* RaTe (0 0 1) in #225, film 10.7 angstroms in thickness: PBEsol ionization energy 4.24 eV